Compound & Symmetry & Case & Functional & Remark & Result \\
\hline
Cs3Ca2Cl7 & I4/mmm, #139 & - & LDA & - & electron effective mass 0.40 m_0 \\
YGaO3 & P3m1, #156 & - & PBE & without LO-TO splitting & highest-frequency Γ mode without LO–TO splitting 666 cm^-1 \\
TaNbO5 & P2/m, #10 & +1.2% (001) biaxial strain & GLLB-SC & doubtful & electron effective mass 1.84 m_0 \\
Zr3MoSi4 & Pm, #6 & - & PBE & - & heat of formation -0.7 eV atom⁻¹ \\